[binary-encounter-Bethe (BEB) theory on Hartree-Fock orbitals with an ωB97M-V threshold] gaseous SiCl3(OSiMe3), name: trichloro(trimethylsiloxy)silane (remark: not checked against measurements): total electron-impact ionization cross section Q_ion(100 eV) = 23.1 Å², total electron-impact ionization cross section Q_ion(200 eV) = 18.2 Å², total electron-impact ionization cross section Q_ion(500 eV) = 10.6 Å², total electron-impact ionization cross section Q_ion(1000 eV) = 6.38 Å²
[binary-encounter-Bethe (BEB) theory on Hartree-Fock orbitals with an ωB97M-V threshold] gaseous NiCl(OH), name: chloro(hydroxo)nickel (remark: not checked against measurements; Hartree-Fock's electronic state may differ from DFT's): total electron-impact ionization cross section Q_ion(100 eV) = 7.65 Å², total electron-impact ionization cross section Q_ion(200 eV) = 6.52 Å², total electron-impact ionization cross section Q_ion(500 eV) = 4.16 Å², total electron-impact ionization cross section Q_ion(1000 eV) = 2.63 Å²
[binary-encounter-Bethe (BEB) theory on Hartree-Fock orbitals with an ωB97M-V threshold] gaseous SbO2Cl, name: chlorodioxoantimony (remark: not checked against measurements): total electron-impact ionization cross section Q_ion(100 eV) = 8.69 Å², total electron-impact ionization cross section Q_ion(200 eV) = 7.14 Å², total electron-impact ionization cross section Q_ion(500 eV) = 4.30 Å², total electron-impact ionization cross section Q_ion(1000 eV) = 2.63 Å²
[binary-encounter-Bethe (BEB) theory on Hartree-Fock orbitals with an ωB97M-V threshold] gaseous PCl5, name: phosphorus pentachloride (remark: not checked against measurements): total electron-impact ionization cross section Q_ion(100 eV) = 17.0 Å², total electron-impact ionization cross section Q_ion(200 eV) = 13.2 Å², total electron-impact ionization cross section Q_ion(500 eV) = 7.60 Å², total electron-impact ionization cross section Q_ion(1000 eV) = 4.56 Å²